{"compound": "Cu3AsSe2S2", "space_group": "C2", "system": "(30-1) surface", "method": "r2SCAN", "work function [eV]": 5.45}
{"compound": "(20-21)-oriented Nb10Ge7 surface", "space_group": "#162", "method": "r2SCAN", "work function [eV]": 4.15}
{"compound": "Sc4Ag3Ga", "space_group": "P4/mmm", "system": "(113) surface", "method": "r2SCAN", "work function [eV]": 3.63}
{"compound": "(20-23)-oriented Cs2Ba surface", "space_group": "#194", "method": "r²SCAN+rVV10", "work function [eV]": 2.13}
{"compound": "(102)-oriented VCr2 surface", "space_group": "#139", "method": "r2SCAN", "work function [eV]": 4.17}
{"compound": "(0001)-oriented Hf6Sn2C5 surface", "space_group": "#166", "method": "r²SCAN+rVV10", "work function [eV]": 5.19}
{"compound": "(110)-oriented HfCu surface", "space_group": "#129", "method": "PBEsol", "work function [eV]": 4.28}
{"compound": "(130)-oriented YGe2 surface", "space_group": "#63", "method": "r2SCAN", "work function [eV]": 3.80}
{"compound": "(0001)-oriented NdGeC6 surface", "space_group": "#191", "method": "r²SCAN+D4", "work function [eV]": 3.32}
{"compound": "(11-21)-oriented NiCuBi2 surface", "space_group": "#164", "system": "no spin", "method": "r2SCAN", "work function [eV]": 4.33}
{"compound": "(101)-oriented ordered Hf0.5Ti0.5Pd surface", "space_group": "#139", "method": "r2SCAN", "work function [eV]": 3.50}
{"compound": "BaHg", "space_group": "Pm-3m", "system": "(321) surface", "method": "r2SCAN", "work function [eV]": 2.43}
{"compound": "(100)-oriented Mg13Al16 surface", "space_group": "#217", "method": "r2SCAN", "work function [eV]": 4.07}
{"compound": "(001)-oriented Li4Lu5Zr10N20 surface", "space_group": "#12", "method": "PBEsol", "work function [eV]": 3.98}
{"compound": "(0001)-oriented MnTa3S6 surface", "space_group": "#193", "method": "r²SCAN+rVV10", "work function [eV]": 3.94}
{"compound": "(110)-oriented cubic antiperovskite Ba3SnO surface", "method": "r²SCAN+rVV10", "work function [eV]": 1.70}